Crystal & Space group & System & Method & Remark & Result \\
\hline
trigonal Mn$_2$CuCoSnGe & No. 156 & superlattice with a 2 + 2 repeat & PBE & - & E$_{form}$ 0.0 eV/atom \\
tetragonal NaAgCl$_2$ & No. 129 & superlattice with a 4 + 4 repeat & PBEsol & - & volume 21 Å³/atom \\
hexagonal Cs$_2$MgCdBr$_6$ & No. 187 & superlattice with a 2 + 2 repeat & PBEsol & - & volume 33 Å³/atom \\
rhombohedral Sc$_2$GaAlO$_6$ & No. 146 & - & r²SCAN & - & computed E$_{gap}$ 5.2 eV \\
BN & - & freestanding sheet, double layer, interlayer rotation 180°, N at the B top site & PBE+D2 & - & ionization potential (IP) 5.9 eV \\
L10 TiAl & - & superlattice with a 1 + 1 repeat & LAK & - & near-Fermi-level density of states (DOS, window half-width ≈ 0.4 eV) 0.775 states/eV per atom; Drude ħω_p (rms average over x, y and z) 4.969 eV; basal-plane Drude plasma energy ħω_p 5.142 eV; ħω_p,c 4.603 eV; directionally averaged resistivity–mean free path product 9.430 10⁻¹⁶ Ω m²; product of resistivity and electron mean free path in the ab plane 8.857 10⁻¹⁶ Ω m² \\
orthorhombic PdPtGeSi & No. 31 & superlattice with a 2 + 2 repeat & PBE & doubtful: it includes the strain energy of another functional's geometry & E$_{form}$ -0.5 eV/atom \\
PtSe$_2$ & - & freestanding sheet & PBE+D3(BJ) & - & ionization potential (IP) 5.6 eV \\
GaS & - & freestanding sheet, 180°-twisted bilayer with S in the hollow position & PBE+D3(BJ) & - & ionization potential (IP) 6.0 eV \\
trigonal GeSi$_3$ & No. 156 & - & LDA & - & volume 20 Å³/atom \\
tetragonal Mg$_2$RbAgF$_6$ & No. 123 & superlattice with a 2 + 2 repeat & PET-MAD-S 1.6+D3(BJ) (machine-learned potential) & - & E$_{form}$ -3.2 eV/atom \\
NbWRe2P4 & Pmm2 & 1 + 1 superlattice & PET-OMAD-S (machine-learned potential) & - & G$_H$ 87.60 GPa; modulus of elasticity (Hill average) 232.4 GPa \\